DFT results

When AlClI₂* → AlClI* + I* on θ-CuAl₂(101) (Al/Cu-terminated) is calculated with harmonic transition-state theory on RPBE//rev-vdW-DF2, the log10 kf(200 °C) in s⁻¹ is 12.2, the log10 kf(300 °C) in s⁻¹ is 12.2, the log10 kf(400 °C) in s⁻¹ is 12.3, the 300 °C reverse rate constant per site at unit coverages, log10(k/s⁻¹) is 10.9 and the log10 of the reactive uptake coefficient per gas-surface collision at T = 300 °C is 0.0.